Calculations on Se segregated at the Σ9 (114)[1-10] symmetric tilt grain boundary in bcc Mo (one solute per 0.84 nm² of boundary area) with PBEsol (remark: the same calculation in r2SCAN missed its lab check) yield a min E_seg vs. substitutional solute in bulk Mo (E_seg < 0: segregation favored) of -1.64 eV.
Calculations on aluminum-site copper (Cu_{Al}) in intermetallic Mo3Al in No. 223 (Δμ_i ≤ 0 and vacancy E_f ≥ 0 as the only bounds on the rich limits, no limits from other compounds) with RPBE on r2SCAN geometries (remark: not checked against measurements) yield a defect formation energy of dissolved Cu, Mo-rich chemical potentials, bulk Cu reference of 0.43 eV and a defect formation energy of dissolved Cu, Al-rich chemical potentials, bulk Cu reference of 1.36 eV.
Calculations on an O atom (neighbours Ga at 1.82 Å (which has 4 O), Ga at 1.85 Å (4 O), Zn at 2.07 Å (5 O); 2.41 Å from the defect) at an O vacancy with one H 2.2 Å away (charge -1; as H on metal; the missing O was bonded to 2 Ga and 1 Zn; the metals nearest to the vacant site are Ga at 1.2 Å, Zn at 1.9 Å, Ga at 2.4 Å, Ga at 2.7 Å and Zn at 3.1 Å) in amorphous Ga-Zn oxide (Ga:Zn = 2:1) with HSE06 on r2SCAN geometries (remark: such values missed their lab check; a learned potential made the glass; metals trap two of the electrons) yield a ¹⁷O quadrupole coupling constant (C_Q) of 5.39 MHz and an EFG asymmetry parameter η of 0.36.
With PBEsol on r2SCAN+rVV10 geometries, we obtain for a free-standing (0001) film of 7 cation layers cut from wurtzite (P63mc) AlN (2×2 cell, with 3 × (OH⁻ added on the positive face and H⁺ added on the negative face), doped with 1 Ga for Al per 33 Å² cell, dopants in the middle layers) (remark: not checked against measurements) a solution energy (taking up wurtzite GaN and giving off wurtzite AlN) of 0.039 eV per Ga.
With r2SCAN+rVV10 + transition-state theory with a kT/h prefactor, we obtain for a regular Si-N bond near the interface of Si3N4 on the polar faces of Al0.25Ga0.75N (1.1 Å into the amorphous Si3N4 from interface 2, the N face, (000-1), of Al0.25Ga0.75N against Si3N4, total charge 0, reaction: Si-N + H2 → Si-H + H-N) (remark: one path at one site in one model; the bonds that change differ from those named; not checked against measurements) a common logarithm of the forward rate coefficient in s⁻¹, with zero-point correction, at 125 °C of -18.0, a common logarithm of the forward rate coefficient in s⁻¹, with zero-point correction, at 400 °C of -5.2, a zero-point-corrected log10 of the reverse reaction rate in s⁻¹ at 125 °C of -13.2 and a zero-point-corrected log10 of the reverse reaction rate in s⁻¹ at 400 °C of -2.3.
Calculations on the polar Pca2₁ phase of ZrO2 with 12.5 cat.% Sc and compensating vacancies on 3.12% of O sites ((001) film, ε_xx = ε_yy = -2%, single SQS cell (Zr28Sc4O62)) with PBEsol (remark: not checked against measurements; the polar phase is strongly distorted; linear only in small fields) yield a mean static relative permittivity at constant strain of 37.2, an out-of-plane static relative permittivity of the film, strain-clamped of 60.7, a static relative permittivity ε_r along the long axis a at constant strain of 22.6, a static relative permittivity ε_r along the b axis at constant strain of 28.3 and a static dielectric constant along the polar c axis at fixed strain of 60.7.
With transition-state theory on HSE06-D3(BJ)//r2SCAN+rVV10, we obtain for the etch step HF(g) → F (on 1 Ti) + H (on 1 O), with the surface's Ti-F formed (HF splitting its H-F bond, starting over Ti and O) on fluorinated anatase TiO2 (001) with terminal F at 4.7 atoms per nm² (1.28 nm² supercell) (remark: not checked against measurements) a log10 r (r in s⁻¹ per free site) from the gas phase at 1 Torr, 250 °C of 4.3, a log10 r (r in s⁻¹ per free site) from the gas phase at 1 Torr, 600 °C of 3.9, a log10 of the rate coefficient in s⁻¹ for crossing the activation barrier from the adsorbed state, 25 °C of 10.8 and a log10 of the rate coefficient in s⁻¹ for crossing the activation barrier from the adsorbed state, 250 °C of 11.5.
Calculations on subsurface interstitial C under the Si-terminated MnP-type RhSi(011) surface (axis convention b < a < c, θ(C) = 1.3 nm⁻², preferred site between 2.15 and 4.3 Å deep) with RPBE on rescaled rev-vdW-DF2 geometries (remark: the same calculation in rev-vdW-DF2 missed its lab check on pure metals; a whole plane shifted sideways, so it may depend on the slab's size) yield a C incorporation energy referenced to gaseous CH4 minus 2 H2 (negative means exothermic) of 4.30 eV and an energy relative to adsorbed C of 1.16 eV.
Calculations on interstitial Ni in Ge4SeS3 in P-1 (an ordered alloy) with r2SCAN+rVV10 with HSE06 band edges (remark: a lower state may be missing; a charge may not be stable) yield a highest stable charge state of 2 e and a lowest value of q among the stable charge states of -2 e.
Calculations on the reaction In(acnac)3* → In vacancy + In(acnac)3(g) (acnac = 4-iminopent-2-en-2-olate) at a top In atom (originally bonded to 6 F) on InF3(01-12) surface (1.17 nm² supercell) with HSE06-D3(BJ)//r2SCAN+rVV10 (remark: not checked against measurements; a state may be metastable; crowded by its periodic images) yield an etch product desorption energy of 3.74 eV.
Calculations on a gold interstitial (Au_{i}) in ordered Sc0.125Al0.875N in No. 8 (atomically ordered alloy, each species in equilibrium with its pure elemental phase) with HSE06 (remark: a lower state may be missing; not checked against measurements) yield a formation energy in the -3 charge state with the Fermi level at the valence band maximum of 21.36 eV.
Calculations on the surface reaction SiHCl_ads → SiH_ads + Cl_ads on Ti5Si3(0001), Si/Ti termination with r2SCAN+rVV10//rev-vdW-DF2 (remark: not checked against measurements; run without spin, with rev-vdW-DF2's change with spin added; the program warned about an electronic state) yield a Δ_rE for separately adsorbed species of -1.14 eV.